First-principles data

Formula & Symmetry & Functional & Remark & Result \\
\hline
Ca6O4SeS & P-3m1 & PBE+D3(BJ) & - & atomic volume 16.9 Å³ per atom \\
ScInAl2O6 & R3, No. 146 & DFT (PBEsol) & without LO-TO splitting & maximum zone-center phonon frequency (no LO-TO splitting) 684 cm-1 \\